compound  space group  system  functional  lowest zone-center optical phonon frequency (negative if imaginary) [cm^-1]
KRbCd2O3  R-3m  -  MACE-MPA-0 (machine-learned potential)  -174.3
Sc3BSn  Pm-3m  -  PET-OMat-S (machine-learned potential)  126.7
TaNb3As2P2  Cm  uniaxially strained by -1.6% along [010]  PET-OMat-S (machine-learned potential)  120.2
ordered Sn0.5Si0.5O2  R-3m  -  SevenNet-0+D3(BJ) (machine-learned potential)  -255.2